Computed values

## CuTiGe [P-62m]
r2SCAN meta-GGA results
largest atomic moment: 0.75 μB
magnetisation: 0.00 T
size of the spin polarisation at Fermi level: 0.00 %
lead of parallel spins over the best other order: -50 meV per magnetic atom

## chalcopyrite beryllium silicon nitride
RPA on RPBE's orbitals, for r2SCAN's lowest face results
surface energy by the RPA: 2.81 J/m²

## Ni3Ge2Si [P21/c]
DFT (PBEsol) results
formation energy: -0.4 eV/atom

## Pt2NiY [P63/mmc]
r2SCAN meta-GGA results
largest atomic moment: 0.84 μB
magnetisation: 0.16 T
size of the spin polarisation at Fermi level: 36 %
lead of parallel spins over the best other order: 9 meV per magnetic atom

## Ni6TaTe2 [Cmmm]
r2SCAN meta-GGA results
volume: 15 Å³/atom

## KCs2SiF7 [P4/mbm]
r2SCAN+rVV10 results
formation energy: -3.3 eV/atom

## OsMgSr2Si2 [P4/nmm], elements: metals
r2SCAN meta-GGA results
energy of the cheapest swap of two unlike atoms: 2.38 eV

## TaRu3 [Pm-3m]
DFT (PBEsol) results
volume: 14 Å³/atom

## 2H-CuYO2 [P63/mmc]
r2SCAN+U results
bulk modulus: 126 GPa

## GdMg3B8F32 [P-1]
r2SCAN+rVV10 results
remark: the magnetic order is undecided
net magnetic moment: 0.2 μB/atom

## Ti6CO2 [P-31m]
r2SCAN meta-GGA results
formation energy: -1.5 eV/atom

## ThCa4B10C10 [P4/m]
r2SCAN meta-GGA results
volume: 11 Å³/atom

## NiAs2O4 [P42/mbc]
r2SCAN+U results
mean surface energy of the equilibrium shape: 0.44 J/m²
share of the equilibrium shape on its main form of face: 52 %
flatness of the equilibrium shape: 1
elongation of the equilibrium shape: 1.84
sphericity of the equilibrium shape: 0.86
formation energy of a 5 nm particle: -1.306 eV per atom

## Ru4HgK3O12 [R3]
r2SCAN meta-GGA results
net magnetic moment: 0.0 μB/atom

## ZnBeSi2As4 [Pc]
HSE06 hybrid DFT results
calculated band gap: 1.6 eV

## Ti6Zr3SbO20 [P2]
r2SCAN meta-GGA results
density: 5.16 g/cm³
cohesive energy: 6.73 eV/atom

## Rh4Fe3Li [Im-3m]
r2SCAN meta-GGA results
formation energy: -0.2 eV/atom

## Ba3GeO5 [P4/mmm]
r2SCAN meta-GGA results
density: 6.40 g/cm³
energy above competing phases: 137 meV/atom
cohesive energy: 5.29 eV/atom
experimental value: Ba3GeO5 (tetragonal): density 5.79 g/cm³

## Ba4Ga8Ge15 [I-42m], (112) surface
r2SCAN meta-GGA results
remark: may be polar
surface energy: 0.9 J/m2

## Al4MgO2N4H2(0001) surface [P-3m1]
r2SCAN+rVV10 results
surface energy: 0.2 J/m2

## Sr2IrSi [Amm2]
r2SCAN+rVV10 results
net magnetic moment: 0.0 μB/atom

## Y8(CN2)3N6 [P-31m]
HSE06 hybrid DFT results
calculated band gap: 1.6 eV

## Ba3Si6O9N4 [P3]
r2SCAN meta-GGA results
density: 4.18 g/cm³
energy above competing phases: -14 meV/atom
cohesive energy: 6.22 eV/atom

## LuCs3As2(010) surface [Ibam]
r2SCAN meta-GGA results
surface energy: 0.1 J/m2

## V4Ta4CrSr7O24 [P222]
r2SCAN+U results
density: 6.70 g/cm³
energy above competing phases: 33 meV/atom

## BiNi11Zr36N12 [Pmm2]
r2SCAN meta-GGA results
energy above competing phases: 17 meV/atom
states at Fermi level: 0.54 per eV per atom

## Ga3In5Zn4S16 [R-3m]
r2SCAN meta-GGA results
formation energy: -0.8 eV/atom

## Os3AlSi2 [P-3m1]
r2SCAN meta-GGA results
formation energy: -0.4 eV/atom

## Ta8N13 [Pmm2]
r2SCAN meta-GGA results
mean surface energy of the equilibrium shape: 1.41 J/m²
share of the equilibrium shape on its main form of face: 44 %
flatness of the equilibrium shape: 1.12
elongation of the equilibrium shape: 1
sphericity of the equilibrium shape: 0.89
formation energy of a 5 nm particle: -1.084 eV per atom

## IrAl5Ga2O12 [R3]
HSE06 hybrid DFT results
calculated band gap: 4.4 eV

## YLu2N3 [Immm]
r2SCAN meta-GGA results
formation energy: -2.0 eV/atom

## Cs2BaSrH6 [P21/c]
a fit to the RPA's screening (on r2SCAN's bands) results
inverse range of the screening: 1.13 Å⁻¹